DFT results

DFT-r2SCAN predicts that antiperovskite InEr₃N (remark: metallic, and in good metals electrons carry most of the heat) has an electronic thermal conductivity κe at 300 K estimated using the Wiedemann-Franz law of 31 W/mK, a B/G of 1.32, a longitudinal speed of sound of 4.50 km/s, a shear sound velocity of 2.76 km/s, a Debye sound velocity vD of 3.05 km/s, a Debye temp. of 328 K and a minimum phonon thermal conductivity of 0.73 W/mK.
DFT-r2SCAN gives AuCa [Cmcm] (remark: metallic, and in good metals electrons carry most of the heat) an electronic thermal conductivity κe at 300 K estimated using the Wiedemann-Franz law of 49 W/mK, a B/G of 2.66, a longitudinal speed of sound of 3.20 km/s, a shear sound velocity of 1.60 km/s, a Debye sound velocity vD of 1.79 km/s, a Debye temp. of 182 K and a minimum phonon thermal conductivity of 0.41 W/mK.